DFT results

GW (G0W0 from PBEsol) predicts that MoSi2-type OsAl2 (biaxially strained by -1% in the (110) plane) has a calculated band gap Eg of 0.88 eV.
B3PW91 gives strontium monoselenide in Fm-3m, No. 225 (lattice parameters set to BaSe values) a calculated band gap Eg of 3.50 eV. Experimentally, unstrained SrSe (NaCl structure, Fm-3m) has a band gap of 3.81 eV (2 K, indirect, X-Gamma).